1. GaAs(110) surface, t_film = 10.1 Å: HSE06@PBE electron affinity 4.0 eV [measured: electron affinity 4.07 eV (single crystal, (110) face, photoelectric threshold minus gap)]